Calculated properties

[HSE06 hybrid DFT] sinoite (disilicon dinitride oxide), Si monovacancy, charge -3, spin 1/2, about C1 symmetry, nucleus: O with 2 Si at 1.61 to 1.67 Å, 2.73 Å from the atom with the most spin: principal ¹⁷O hyperfine value (smallest in size) = -3.20 MHz, principal ¹⁷O hyperfine value (middle in size) = -3.33 MHz, principal ¹⁷O hyperfine value (largest in size) = -8.83 MHz, core-polarization part of the isotropic ¹⁷O hyperfine coupling = 1.19 MHz